Formula, Symmetry, Case, Method, Remark, Result, experiment
Sc2Ge2Te5, P-3m1, "(0001) biaxial strain, ε = -3%", r²SCAN+rVV10, -, volume 27.4 Å³/atom, -
β-Ge3N4, P63/m, -, MACE-MPA-0+D3(BJ) (machine-learned potential), -, volume 12.5 Å³/atom, -
titanium(III) nitride, Fm-3m, fixed InN cell, r2SCAN, -, density of states within about 0.2 eV of the Fermi level 0.635 states/eV per atom; mean Fermi velocity 5.140 10⁵ m/s, -
YInN2, P4/mmm, -, PET-OMAD-S (machine-learned potential), without LO-TO splitting, top optical phonon 467 cm-1, -
HfZrN2Br2, -, "sheet, +6% uniaxial strain in its plane, at right angles to a shortest lattice vector, other dimensions held", PBE, -, mean electron mass 0.63 m_e, -
AuPd3Sn4, C2/m, -, PBEsol, -, mean distance from the Pd site to its 8 nearest neighbours 2.741 Å, -
CsCl-type MnHg, Pm-3m, -, MS2, not the ground state, energy of formation 0.10 eV/atom, formation enthalpy -1 kcal/mol
Ba2SrHf3O9, P4/mmm, -, RPBE, doubtful, hole mass (harmonic mean over directions) 1.293 m_e, -
In2NP, R3m, -, r2SCAN, -, density of states within about 0.2 eV of the Fermi level 0.099 states/eV per atom, -
D022 VNi3, I4/mmm, -, PBEsol, -, energy of formation -0.27 eV/atom, -
Al2In2N3As, P3m1, -, rev-vdW-DF2, -, density of states within about 0.2 eV of the Fermi level 0.100 states/eV per atom, -
LaIr3Ge2, P6/mmm, -, PBEsol, -, lattice constant a 5.632 Å; lattice constant c 3.803 Å; density 13.68 g/cm³; mean distance to the nearest neighbour 2.627 Å, -
RhHgPb4, I422, +1.5% [100] uniaxial strain, PBE, -, "density of states within about 0.2 eV of the Fermi level 0.595 states/eV per atom; energy relative to the unstrained cell 0.642 meV/atom; uniaxial stress, positive in tension 0.544 GPa", -
cubic perovskite CsCdF3, Pm-3m, +1% biaxial strain in the (001) plane, SevenNet-0 (machine-learned potential), -, "energy relative to the unstrained cell 1.180 meV/atom; mean in-plane stress, positive in tension 0.975 GPa", -
GeTiO3, Pm-3m, -, PBEsol, -, Poisson's ratio (Hill average) 0.304; longitudinal speed of sound in a polycrystal 7.999 km/s; transverse speed of sound in a polycrystal 4.240 km/s; elastic Debye temperature 628.5 K, -
lithium indium disulfide, I-42d, fixed LiInSe2 cell, PBEsol, -, hole mass (harmonic mean over directions) 0.630 m_e, -